Simulation summary

IrPt5Zr2 (Pbam, no. 55)
functional: r2SCAN
nearest neighbours (Zr–Ir): 2.80 Å
nearest neighbours (Zr–Pt): 2.80 Å
nearest neighbours (Pt–Pt): 2.82 Å

Ag5LaTe4 (Immm, no. 71)
functional: r²SCAN+rVV10
nearest neighbours (Ag–Te): 2.79 Å
nearest neighbours (La–Te): 3.24 Å

IrPdSn4 (P4/mmm, no. 123)
functional: r2SCAN
nearest neighbours (Ir–Sn): 2.76 Å
nearest neighbours (Pd–Sn): 2.79 Å

La2ScSi2 (Immm)
functional: r2SCAN
nearest neighbours (Si–Si): 2.54 Å
nearest neighbours (Sc–Si): 2.81 Å
nearest neighbours (La–Si): 3.20 Å

C26H20FeN10O4S2 (P-1, no. 2)
functional: r²SCAN+rVV10
nearest neighbours (Fe–N): 2.04 Å

AlTi2V2 (C2/m, no. 12)
functional: r2SCAN
nearest neighbours (V–V): 2.60 Å
nearest neighbours (Ti–V): 2.63 Å
nearest neighbours (V–Al): 2.74 Å

LaO8TlW2 (C2/m, no. 12)
functional: r2SCAN
nearest neighbours (W–O): 1.77 Å
nearest neighbours (La–O): 2.47 Å
nearest neighbours (Tl–O): 2.60 Å

Ag3AuSn4Sr2 (P-4m2, no. 115)
functional: r2SCAN
nearest neighbours (Ag–Sn): 2.70 Å
nearest neighbours (Au–Sn): 2.77 Å
nearest neighbours (Sr–Sn): 3.55 Å

Na3O8Sr (Fmmm, no. 69)
functional: r2SCAN
nearest neighbours (O–O): 1.36 Å
nearest neighbours (Na–O): 2.38 Å
nearest neighbours (Sr–O): 2.51 Å

AgIn2Y3 (P4/mmm, no. 123)
functional: r2SCAN
nearest neighbours (Y–Ag): 3.13 Å
nearest neighbours (Y–In): 3.26 Å

CrF6Mn2 (P42/mnm, no. 136)
functional: r²SCAN+U
nearest neighbours (Cr–F): 2.00 Å
nearest neighbours (Mn–F): 2.07 Å

GaSi2Te6 (C2/c, no. 15)
functional: r²SCAN+rVV10
nearest neighbours (Si–Te): 2.51 Å
nearest neighbours (Ga–Te): 2.61 Å

Ti3Ir5 (Cmmm)
functional: r2SCAN
nearest neighbours (Ti–Ir): 2.56 Å

Cl8LaSn2Tl (P-1, no. 2)
functional: r²SCAN+rVV10
nearest neighbours (Sn–Cl): 2.53 Å
nearest neighbours (La–Cl): 2.77 Å
nearest neighbours (Tl–Cl): 3.12 Å

Ba2In6Sr3 (P-6m2, no. 187)
functional: r2SCAN
nearest neighbours (In–In): 2.98 Å
nearest neighbours (Sr–In): 3.33 Å
nearest neighbours (Ba–In): 3.77 Å

Ge2RhZr (Pbam, no. 55)
functional: r2SCAN
nearest neighbours (Ge–Ge): 2.43 Å
nearest neighbours (Rh–Ge): 2.48 Å
nearest neighbours (Zr–Ge): 2.76 Å

AgNTi2Zr (P4/mmm, no. 123)
functional: r2SCAN
nearest neighbours (Ti–N): 2.07 Å
nearest neighbours (Zr–N): 2.24 Å
nearest neighbours (Zr–Ag): 2.93 Å

BaNaNdO9Si3 (P212121, no. 19)
functional: r2SCAN
nearest neighbours (Si–O): 1.59 Å
nearest neighbours (Na–O): 2.31 Å
nearest neighbours (Nd–O): 2.35 Å
nearest neighbours (Ba–O): 2.70 Å

Ag6Al (I4/mmm, no. 139)
functional: r2SCAN
nearest neighbours (Ag–Al): 2.76 Å
nearest neighbours (Ag–Ag): 2.89 Å

BPd6Zn2 (Fm-3m, no. 225)
functional: r2SCAN
nearest neighbours (Pd–B): 2.04 Å
nearest neighbours (Pd–Zn): 2.82 Å

Cr2Zr (Cmcm, no. 63)
functional: r2SCAN
nearest neighbours (Cr–Cr): 2.49 Å
nearest neighbours (Zr–Cr): 2.91 Å

CuPtSr3 (P21/m, no. 11)
functional: r2SCAN
nearest neighbours (Pt–Cu): 2.55 Å
nearest neighbours (Sr–Pt): 3.05 Å
nearest neighbours (Sr–Cu): 3.11 Å

N2Se2Sr5 (C2/m, no. 12)
functional: r²SCAN+rVV10
nearest neighbours (Sr–N): 2.48 Å
nearest neighbours (Sr–Se): 3.04 Å

Y2Mn2Co15 (R-3m)
functional: r2SCAN
nearest neighbours (Co–Co): 2.38 Å
nearest neighbours (Mn–Co): 2.52 Å
nearest neighbours (Y–Co): 2.89 Å